Computed values

anatase TiO2 (I41/amd), Mn on Ti's site, charge +1, spin 2, about Cs symmetry, nucleus: Ti with 6 O at 1.91 to 1.99 Å, 3.0 Å from the atom with the most spin | HSE (remark: hardly checked against measurements for such a metal; a lower, rearranged state exists; a state with opposed spins is lower; the ground state is unsure) | ⁴⁷Ti hyperfine matrix eigenvalue with the smallest absolute value: -0.94 MHz | intermediate-magnitude principal value of the ⁴⁷Ti hyperfine tensor: -1.13 MHz | principal titanium-47 hyperfine parameter of greatest magnitude: -1.62 MHz | core-polarization contribution to the ⁴⁷Ti isotropic hyperfine coupling: 0.06 MHz